Formula  Space group  Theory  Mean atomic volume [Å³/atom]
Cu2Se3  Immm, no. 71  r2SCAN  19.6